vacuum-separated ZrO2 (001) slab containing 6 cation planes and constructed from the non-centrosymmetric orthorhombic structure (space group Pca2_1), polar axis c, 1×2 cell, with 2 × (OH⁻ added on the positive face and H⁺ added on the negative face), doped with 1 Al for Zr and 1 interstitial H per 53 Å² cell, dopants in the outermost cation layer at the polarization's positive face
functional: LDA on r²SCAN+rVV10 geometries
remark: not checked against measurements
solution energy (taking up corundum and H2O and giving off monoclinic ZrO2): -0.889 eV per Al